First-principles data

Within rev-vdW-DF2, the reaction MoH2Cp2* → MoHCp2* + H* on Mo(321) precovered with 10.8 H per nm² (A = 1.67 nm²) is found to have a Mo-H distance in the transition state (breaking bond) of 2.14 Å, a magnitude of the transition state's imaginary frequency (rigid slab) of 237 cm-1, a net Bader charge on the adsorbate in the transition state of -1.28 e and a zero-point correction to the forward barrier of -0.05 eV.